{"compound": "Hf3S5Se", "space_group": "R3", "system": "two-dimensional crystal, 3 layers", "method": "HSE06@PBE", "electron affinity [eV]": 4.8}
{"compound": "langasite-type Sr3Ga3Si2TaO14", "system": "neutral interstitial Sr (Sr_i), 46-atom cell", "method": "PBEsol", "largest shift of a host atom [Å]": 1.999}
{"compound": "ordered Ge0.875Si0.125", "space_group": "P3m1", "system": "Ga substitutional on Ge (Ga_Ge) (site 2 of 7), 14.3% Ga", "method": "optB88-vdW", "remark": "doubtful", "net spin moment of the cell [μB]": 0.000, "largest spin moment on one atom [μB]": 0.000}
{"compound": "FeNiB2", "space_group": "Pmn21", "method": "revPBE", "volume [Å³/atom]": 8}